Computed values

## trigonal Ti<sub>2</sub>ZrS<sub>3</sub>Se<sub>3</sub> (space group No. 156), keeping the Hf<sub>2</sub>ZrS<sub>3</sub>Se<sub>3</sub> lattice
PBE+D3(BJ) results
mean nearest-neighbour (NN) spacing: 2.558 angstrom
average distance from the Ti site to its 6 nearest neighbors: 2.538 angstrom

## Cu (space group Fm-3m)
PBE results
mean nearest-neighbour (NN) spacing: 2.563 angstrom
a: 3.625 angstrom
average distance from the Cu site to its 12 nearest neighbors: 2.563 angstrom
experimental value: a = 3.61 Å (fcc, 298 K)

## tetragonal PtFeCo<sub>3</sub>Ni<sub>3</sub> (space group No. 99), -1.5% (001) biaxial strain, out-of-plane dimension fixed
PBE results
mean nearest-neighbour (NN) spacing: 2.487 angstrom
min. Ni–1NN distance: 2.477 angstrom
longest Ni–neighbour distance in the first coordination sphere: 2.595 angstrom

## hexagonal TaNb<sub>5</sub>C<sub>6</sub> (space group No. 174), (0001) biaxial strain, ε = -2%
r²SCAN results
remark: doubtful: the cell's symmetry or starting geometry may have kept it from a lower structure
mean nearest-neighbour (NN) spacing: 2.156 angstrom
min. Nb–1NN distance: 2.140 angstrom
longest Nb–neighbour distance in the first coordination sphere: 2.192 angstrom

## Sr2HfTiO6 (space group I4/m), on the lattice of Sr2HfZrO6
PBEsol results
mean nearest-neighbour (NN) spacing: 2.155 angstrom
average distance from the Ti site to its 6 nearest neighbors: 2.007 angstrom

## zinc-blende ZnS, +2% [111] uniaxial strain, lateral dimensions fixed
PBEsol results
mean nearest-neighbour (NN) spacing: 2.333 angstrom
min. Zn–1NN distance: 2.333 angstrom
longest Zn–neighbour distance in the first coordination sphere: 2.346 angstrom

## mullite-type Bi<sub>2</sub>Al<sub>4</sub>O<sub>9</sub>, +2% (001) biaxial strain, out-of-plane dimension fixed
PBEsol results
mean nearest-neighbour (NN) spacing: 1.868 angstrom
min. Al–1NN distance: 1.755 angstrom
longest Al–neighbour distance in the first coordination sphere: 1.981 angstrom

## monoclinic AlGaHfMoO<sub>8</sub> (space group No. 8), +2.4% (010) biaxial strain, out-of-plane dimension fixed
r²SCAN results
mean nearest-neighbour (NN) spacing: 1.865 angstrom
min. Mo–1NN distance: 1.763 angstrom
longest Mo–neighbour distance in the first coordination sphere: 2.235 angstrom

## trigonal SnSi<sub>4</sub>C<sub>5</sub> (space group No. 156), +1.5% (11-20) biaxial strain, out-of-plane dimension fixed
PBE results
mean nearest-neighbour (NN) spacing: 1.930 angstrom
min. Sn–1NN distance: 2.084 angstrom
longest Sn–neighbour distance in the first coordination sphere: 2.252 angstrom

## hexagonal InGa<sub>3</sub>N<sub>4</sub> (space group No. 186), applied [1-100]–[0001] shear of +2.25%
r²SCAN results
mean nearest-neighbour (NN) spacing: 1.972 angstrom
min. In–1NN distance: 2.121 angstrom
longest In–neighbour distance in the first coordination sphere: 2.168 angstrom

## LaTaO4 (space group P-4m2), on the lattice of YTaO4
PBEsol results
mean nearest-neighbour (NN) spacing: 2.148 angstrom
average distance from the La site to its 4 nearest neighbors: 2.333 angstrom

## tetragonal perovskite PbTiO<sub>3</sub>, +1.6% (001) biaxial strain, out-of-plane dimension fixed
PBEsol results
mean nearest-neighbour (NN) spacing: 2.007 angstrom
min. Ti–1NN distance: 1.765 angstrom
longest Ti–neighbour distance in the first coordination sphere: 1.998 angstrom

## tetragonal Ir<sub>5</sub>Ge<sub>2</sub>Si<sub>3</sub> (space group No. 123), keeping the Co<sub>5</sub>Ge<sub>2</sub>Si<sub>3</sub> lattice
PBEsol results
mean nearest-neighbour (NN) spacing: 2.409 angstrom
avg. 1NN shell distance (Ir site): 2.563 angstrom

## paraelectric LiNbO<sub>3</sub>, +3% [1-100] uniaxial strain, lateral dimensions fixed
PBEsol results
mean nearest-neighbour (NN) spacing: 1.990 angstrom
min. Nb–1NN distance: 1.978 angstrom
longest Nb–neighbour distance in the first coordination sphere: 2.001 angstrom

## tetragonal CoNiSi<sub>4</sub> (space group No. 123), -3.6% (001) biaxial strain, out-of-plane dimension fixed
PBE results
mean nearest-neighbour (NN) spacing: 2.265 angstrom
min. Si–1NN distance: 2.261 angstrom
longest Si–neighbour distance in the first coordination sphere: 2.741 angstrom

## sulvanite Cu<sub>3</sub>TaS<sub>4</sub>, keeping the Cu<sub>3</sub>TaSe<sub>4</sub> lattice
PBEsol results
mean nearest-neighbour (NN) spacing: 2.335 angstrom
average distance from the S site to its 4 nearest neighbors: 2.366 angstrom

## hexagonal LuPdIn (space group No. 189), +2% (0001) biaxial strain, out-of-plane dimension fixed
r²SCAN results
mean nearest-neighbour (NN) spacing: 2.875 angstrom
min. In–1NN distance: 2.763 angstrom
longest In–neighbour distance in the first coordination sphere: 2.905 angstrom

## monoclinic Hf<sub>4</sub>AgZnAl<sub>6</sub> (space group No. 12), applied [010]–[100] shear of +4.5%
PBEsol results
mean nearest-neighbour (NN) spacing: 2.723 angstrom
min. Hf–1NN distance: 3.004 angstrom
longest Hf–neighbour distance in the first coordination sphere: 3.294 angstrom

## zinc-blende InSb (space group F-43m), +2% biaxial strain in the (111) plane, other dimensions held
PBE results
mean nearest-neighbour (NN) spacing: 2.897 angstrom
min. Sb–1NN distance: 2.897 angstrom
longest Sb–neighbour distance in the first coordination sphere: 2.917 angstrom

## orthorhombic RbInCu<sub>2</sub>O<sub>4</sub> (space group No. 38), keeping the KInCu<sub>2</sub>O<sub>4</sub> lattice
PBEsol results
mean nearest-neighbour (NN) spacing: 1.967 angstrom
average distance from the Rb site to its 7 nearest neighbors: 2.563 angstrom

## rhombohedral Zr<sub>3</sub>Nb<sub>3</sub>SnSb (space group No. 146), applied [1-100]–[0001] shear of +3.38%
PBEsol results
mean nearest-neighbour (NN) spacing: 2.752 angstrom
min. Sn–1NN distance: 2.969 angstrom
longest Sn–neighbour distance in the first coordination sphere: 3.090 angstrom

## hexagonal RuMo (space group No. 187), keeping the RuIr lattice
PBEsol results
mean nearest-neighbour (NN) spacing: 2.664 angstrom
average distance from the Mo site to its 12 nearest neighbors: 2.684 angstrom

## monoclinic CoNiGeSi (space group No. 11), +2% (010) biaxial strain, out-of-plane dimension fixed
PBEsol results
mean nearest-neighbour (NN) spacing: 2.305 angstrom
min. Ni–1NN distance: 2.311 angstrom
longest Ni–neighbour distance in the first coordination sphere: 2.805 angstrom

## trigonal In<sub>4</sub>Al<sub>2</sub>P<sub>3</sub>Sb<sub>3</sub> (space group No. 156), +2.25% [0001] uniaxial strain, lateral dimensions fixed
PBEsol results
mean nearest-neighbour (NN) spacing: 2.587 angstrom
min. P–1NN distance: 2.387 angstrom
longest P–neighbour distance in the first coordination sphere: 2.616 angstrom

## AuPdSn2 (space group P-3m1), on the lattice of AuInSn2
PBE results
mean nearest-neighbour (NN) spacing: 2.997 angstrom
average distance from the Pd site to its 8 nearest neighbors: 2.997 angstrom

## hexagonal TiNbN<sub>2</sub> (space group No. 187), keeping the HfNbN<sub>2</sub> lattice
PBE results
mean nearest-neighbour (NN) spacing: 2.243 angstrom
average distance from the Ti site to its 6 nearest neighbors: 2.242 angstrom

## trigonal CdHgS<sub>2</sub> (space group No. 156), +1.5% (0001) biaxial strain, out-of-plane dimension fixed
PBEsol results
mean nearest-neighbour (NN) spacing: 2.560 angstrom
min. Hg–1NN distance: 2.569 angstrom
longest Hg–neighbour distance in the first coordination sphere: 2.578 angstrom

## monoclinic Ag<sub>2</sub>NiSn (space group No. 6), +3.6% (001) biaxial strain, out-of-plane dimension fixed
PBE results
mean nearest-neighbour (NN) spacing: 2.696 angstrom
min. Sn–1NN distance: 2.586 angstrom
longest Sn–neighbour distance in the first coordination sphere: 3.420 angstrom

## TiZr<sub>2</sub>S<sub>6</sub>, sheet, uniaxially strained in-plane by +2.4%, normal to a shortest lattice vector, remaining dimensions unchanged
PBEsol results
mean nearest-neighbour (NN) spacing: 2.483 angstrom
z<sub>max</sub> − z<sub>min</sub> of the atomic positions: 2.914 angstrom
min. S–1NN distance: 2.434 angstrom
longest S–neighbour distance in the first coordination sphere: 2.589 angstrom

## monoclinic Ta<sub>6</sub>CN<sub>2</sub> (space group No. 12), +2.4% (001) biaxial strain, out-of-plane dimension fixed
r²SCAN results
mean nearest-neighbour (NN) spacing: 2.198 angstrom
min. Ta–1NN distance: 2.197 angstrom
longest Ta–neighbour distance in the first coordination sphere: 2.215 angstrom

## AlTaN2O (space group C2/m), +2.4% biaxial strain in the (001) plane, other dimensions held
PBEsol results
mean nearest-neighbour (NN) spacing: 1.941 angstrom
min. O–1NN distance: 1.996 angstrom
longest O–neighbour distance in the first coordination sphere: 1.996 angstrom

## MoNbS<sub>4</sub>, sheet, keeping the MoVS<sub>4</sub> lattice
PBEsol results
mean nearest-neighbour (NN) spacing: 2.396 angstrom
z<sub>max</sub> − z<sub>min</sub> of the atomic positions: 3.185 angstrom
average distance from the Nb site to its 6 nearest neighbors: 2.422 angstrom